r2SCAN+rVV10 on r2SCAN geometries gives one impact of a neutral 50 eV Ar atom on reconstructed amorphous SiO2 with F (impinging along the normal, aimed 0.1 Å from the highest Si, with the line 0.89 Å from an F atom 0.8 Å over the top and 0.10 Å from an Si atom 0.4 Å under the top, surface at 0 K) (remark: not checked against measurements; one trajectory, not a mean; a learned potential made the glass) a net impact-induced energy change after slab relaxation, counting departed species at rest and taking the unimpacted slab plus free projectile as zero of 6.05 eV.
PBEsol on r2SCAN geometries gives one impact of a neutral 50 eV Ne atom on bare (100) face of Si with tilted dimers in p(2×2) periodicity (normal incidence, aimed 0.1 Å from the topmost Si atom, impact parameters 0.10 Å to top-layer Si and 1.82 Å to Si lying 1.4 Å below the top, slab temperature 0 K) (remark: not checked against measurements; the pseudopotentials make the closest collision's repulsion too low; the slab is thin for this impact; not converged with the k-mesh; one trajectory, not a mean) a net impact-induced energy change after slab relaxation, counting departed species at rest and taking the unimpacted slab plus free projectile as zero of 7.59 eV.